Calculated properties

Q: What does optB88-vdW give for TaNbMo2(110) surface in P4/mmm, No. 123 (6.8 Å film)?
A: The vacuum work function is 4.84 eV.

Q: What does DFT-r2SCAN give for Y substituting for La in La2PdCu3As4 in P-4m2 (1 in 8)?
A: The DOS within ~0.4 eV of E_F is 0.285 states/eV per atom.

Q: What does DFT (LDA) give for a neutral Te vacancy (site 2 of 3) in a sheet of Sb6STe8 (30-atom cell) (remark: doubtful)?
A: The E_vac − E_VBM is 5.18 eV.

Task: estimate the DFT-r2SCAN result for CsSrTeF in P4/nmm, No. 129.
Answer: hole conductivity effective mass (directional harmonic mean) 1.111 mₑ, VRH shear modulus G 6.47 GPa, isotropic Young's modulus in the Voigt–Reuss–Hill (VRH) scheme 17.98 GPa, elastic tensor component C11 33.42 GPa, elastic tensor component C12 23.83 GPa and elastic tensor component C13 17.52 GPa